Computed values

crystal	space group	system	theory	remark	result
BF3 adsorbed on bare α-quartz SiO2(0001), closed by siloxane bridges	-	coverage 0.70 per nm², intact	r2SCAN+rVV10	-	deformation energy of the surface 0.01 eV; deformation energy of the adsorbate 0.01 eV; interaction energy of the deformed adsorbate and surface -0.33 eV; nonlocal dispersion term of the adsorption energy -0.15 eV; zero-point energy change on adsorption 0.02 eV; highest harmonic wavenumber of the adsorbate 1447 cm-1
Mo(100) slab, initially bare, with N surface coverage of 2.5 atoms per square nanometre	-	cell area 0.79 nm²	r2SCAN+rVV10	r2SCAN+rVV10's magnetism here may be an artefact	number of broken back bonds in the cell 0.0
gas-phase reaction Y(iPr)3 → Y(iPr)2 + iPr	-	-	ωB97M(2)//PBE0-D3(BJ)	not checked against measurements	bond dissociation enthalpy at 298 K 246.9 kJ/mol
clean (111) surface of copper	-	MoOF4 adsorbed, 10 Pa gas pressure, 0.88 nm² cell	transition-state theory on r2SCAN+rVV10	-	log10 of the equilibrium fractional coverage by the intact molecule, ignoring reactions (250 °C) -0.6
a-InGaZnO₄ at a low density of 4.75 g/cm³	-	Ga atom (bonded to 4 O; 3.39 Å from the defect) at interstitial H (charge -1; as a hydroxyl; nearest metals Ga at 2.4 Å, Zn at 2.6 Å, In at 2.8 Å, Zn at 3.3 Å and Zn at 3.4 Å)	HSE06 on r2SCAN geometries	such values missed their lab check; a learned potential made the glass; metals trap two of the electrons, and in HSE06 such forms are almost never as stable as charge +1; includes a lasting rearrangement of the glass	quadrupole coupling C_Q of ⁷¹Ga 17.6 MHz
HgCl₂ as a crystalline solid	-	molecular crystal, orthorhombic, sp. gr. Pnma, 4 f.u. per unit cell	rev-vdW-DF2	this method missed its lab check on differences between like compounds	change in zero-point energy on sublimation -1.5 kJ/mol
Ir(100) slab, initially bare, with H surface coverage of 20.4 atoms per square nanometre	-	reaction 1/2 H2(g) → H(surface), cell area 1.18 nm²	r2SCAN+rVV10	this method missed its lab check	mean reaction energy (from zero up to this coverage) -0.71 eV; mean reaction energy (from 13.6 per nm² up to this coverage) -0.47 eV
free pair of neutral cobalt and technetium atoms	-	Φ = V/V_C, with V_C the bare-nucleus Coulomb repulsion, lowest electronic state found	scalar-relativistic r2SCAN	not checked against measurements	screening function (0.25 Å apart) 0.175; screening function (0.3 Å apart) 0.135; screening function (0.35 Å apart) 0.106; screening function (0.4 Å apart) 0.0840; screening function (0.45 Å apart) 0.0673; screening function (0.5 Å apart) 0.0547
amorphous Ga₂O₃ (a-Ga₂O₃)	-	Ga atom (bonded to 5 O at 1.87 to 1.99 Å), pristine structure from quench run 2	HSE06 on r2SCAN geometries	such values missed their lab check; a learned potential made the glass	quadrupole coupling C_Q of ⁷¹Ga -7.8 MHz
gas-phase reaction Mg(OtBu)2 + H2O → Mg(OH)(OtBu) + tBuOH	-	-	ωB97M-V//PBE0-D3(BJ)	not checked against measurements	reaction enthalpy at 298 K 0.2 kJ/mol; Gibbs energy of reaction at 298 K and 1 bar -9 kJ/mol; Gibbs energy of reaction at 500 K and 1 bar -17 kJ/mol; Gibbs energy of reaction at 700 K and 1 bar -27 kJ/mol
CoSi2	Fm-3m	fluorite-type structure, in biaxial tension in (111), equal strains in the plane, free along its normal	PBEsol	-	mean in-plane true stress (at 0.8% biaxial strain) 2.76 GPa; mean in-plane true stress (at 2% biaxial strain) 6.73 GPa; mean in-plane true stress (at 4% biaxial strain) 12.8 GPa
D019 MoIr₃	-	-	r2SCAN+SOC + Boltzmann transport	the same calculation in r2SCAN missed its lab check	phonon-limited resistivity at 673 K (along a) 42.5 μΩ cm; phonon-limited resistivity at 673 K (along c) 39.6 μΩ cm; phonon-limited resistivity at 673 K (averaged over directions) 41.5 μΩ cm